Computed values

r²SCAN predicts that BiCdRbBr2Cl4 (C2, No. 5) has a formation energy per atom of -1.43 eV atom⁻¹.